First-principles data

CaZrTeO6 [P312]
functional: DFT-PBEsol
bulk modulus: 99 GPa